r2SCAN+SOC run on Hg4SiGe3Te4 [P3m1], -2.25% biaxial strain in the (0001) plane, other dimensions held (remark: doubtful) finished: strain energy per atom = 3.328 meV/atom
EAM (force field) run on CuMoNiTi3 [I4/mmm, tetragonal], (110) plane strained biaxially by +2%, remaining dimensions unchanged finished: strain energy per atom = 10.16 meV/atom, average in-plane stress (tensile positive) = 5.093 GPa
r2SCAN run on zinc blende MgTe, uniaxial strain ε = +2% along [001] finished: strain energy per atom = 1.003 meV/atom, applied uniaxial stress (σ > 0 for tension) = 0.492 GPa
r2SCAN run on spinel CdIn2O4, under biaxial strain of -1% in the (110) plane finished: strain energy per atom = 1.924 meV/atom, average in-plane stress (tensile positive) = -2.212 GPa
PET-OMat-S (machine-learned potential) run on face-centered cubic Pd, under biaxial strain of -1.6% in the (110) plane finished: strain energy per atom = 5.273 meV/atom, average in-plane stress (tensile positive) = -3.365 GPa
SevenNet-0 (machine-learned potential) run on PbSe2 [Pa-3, cubic], under biaxial strain of -1.2% in the (111) plane finished: strain energy per atom = 0.524 meV/atom, average in-plane stress (tensile positive) = -0.207 GPa
PET-OMat-S (machine-learned potential) run on CoF6Sr [R-3m, rhombohedral], under uniaxial strain of +2.25% in the [1-100] direction, other dimensions fixed finished: strain energy per atom = 1.118 meV/atom, applied uniaxial stress (σ > 0 for tension) = 1.195 GPa
PBEsol run on rhombohedral Al4C3 [R-3m], -2.4% uniaxial strain along [11-20] finished: strain energy per atom = 6.115 meV/atom, applied uniaxial stress (σ > 0 for tension) = -7.180 GPa